First-principles data

Task: estimate the r²SCAN result for a P-for-O substitution in m-HfO2 (O sublattice position coordinated by 3 Hf atoms, mean separation 2.08 Å, total spin magnetization 1 μB (charge state +6), 0 μB (charge state +5), metastable state of the +5 defect) (remark: it has rearranged away from the named sites; one charge is never the lowest (negative U); an unsure charge correction).
Answer: offset ΔQ of the potential energy curve minima for charge states +6 and +5 6.10 amu^½ Å and largest atom displacement on changing charge state, +6/+5 0.64 Å